| Compound | Space group | System | Theory | Remark | Formation energy [eV] |
|---|---|---|---|---|---|
| cubic double perovskite strontium gallium tantalate | - | neutral strontium-site vacancy, 40 atoms per supercell, pure elements as reference | MS-PBEl | doubtful: it includes the strain energy of another functional's geometry | 8.56 |
| Co5Se8 | I-4m2 | neutral oxygen interstitial, 26-atom simulation cell, Co-rich chemical potentials | HSE | doubtful: it includes the strain energy of another functional's geometry | 0.51 |
| La2SbTe3 | P4/nmm | neutral Te vacancy (site 3 of 3), 24-atom cell, from the pure elements | SG4 | doubtful | 2.97 |
| NpSbSe | P4/nmm | neutral antimony-site vacancy, 24 atoms per supercell, pure elements as reference | r²SCAN | doubtful: it includes the strain energy of another functional's geometry | 0.84 |
| Lu2Si2O7 | P21/m | neutral O vacancy (site 1 of 5), 44-atom cell, from the pure elements | r²SCAN | - | 6.09 |
| Y6Al2N | Fm-3m | neutral aluminum-site vacancy, 36 atoms per supercell, pure elements as reference | r2SCAN+D3(BJ) | - | 3.51 |
| InGaP2 | P-4m2 | neutral phosphorus-on-indium antisite defect (site 1 of 2), 32 atoms per supercell, pure elements as reference | SevenNet-l3i5 (machine-learned potential) | doubtful: the cell, or its vacuum, may be too small for this result | 1.35 |
| Mg14YSn | P-6m2 | neutral yttrium-on-magnesium antisite defect (next to 10 Mg and 2 Y), 32 atoms per supercell, pure elements as reference | rMS-RPBEl | doubtful: it includes the strain energy of another functional's geometry | 0.30 |